ZrNb2 in I4/mmm / r²SCAN / width of the hyperbolic frequency range: 0.00 eV / ⟨ε2^inter⟩ (800–2500 nm): 50
CrRu4Al3 in #139 / r²SCAN / magnetic moment: 0.00 μB/atom
MgScInSe3 in #63 / r2SCAN+rVV10 / magnitude of CQ(Sc): 15.4 MHz / highest ν_NQR(Sc): 3.31 MHz / EFG Vzz (In): -2.99 ×10²¹ V/m² / EFG asymmetry (In): 0.07 / magnitude of CQ(In): 55.8 MHz / highest ν_NQR(In): 9.30 MHz
Cr2TiO8 in C2/c / r2SCAN+rVV10 / closest Cr–O contact distance: 1.57 angstrom / closest Ti–O contact distance: 1.85 angstrom